Computed values

compound; space group; case; theory; remark; highest optical phonon frequency at Γ [cm-1]
SSe3Sn5Te; R3m, #160; -; DFT (PBEsol); without LO-TO splitting; 199
ZrAuAl; P63/mmc; -3% uniaxial strain along [11-20]; hybrid DFT (HSE06); without LO-TO splitting; 358